harmonic transition-state theory on rev-vdW-DF2 predicts that the reaction SiHCl* → SiCl* + H* on Mo/Si-terminated tetragonal MoSi2(110) (remark: this method missed its lab check on barriers; the path may rise further; the barrier may be far too high, as the path may not begin at the reactant's lowest pose; only an estimate, as no saddle converged) has a log10 of the forward rate constant in s⁻¹ (200 °C) of 7.9, a log10 of the forward rate constant in s⁻¹ (300 °C) of 8.9, a log10 of the forward rate constant in s⁻¹ (400 °C) of 9.5 and a log10 of the backward rate constant in s⁻¹ (300 °C, per site at unit coverages) of 8.4.
rev-vdW-DF2 gives an ordered monolayer of the sulfonic acid C6H6O3S (R-SO3H → RSO3* + H*, R = phenyl, H* on a surface anion) on pristine (-111) facet of monoclinic-phase HfO2 (2.29 molecules per nm², 1 per cell) (remark: this kind of calculation missed its lab check) a monolayer thickness (from the uncoated surface's top atom to the molecules', not counting H) of 3.5 Å.